Calculated properties

| compound | space group | functional | remark | E_form [eV atom⁻¹] |
|---|---|---|---|---|
| C17H15NO4 | P1, no. 1 | DFT-LDA | doubtful: it includes the strain energy of another functional's geometry | -0.18 |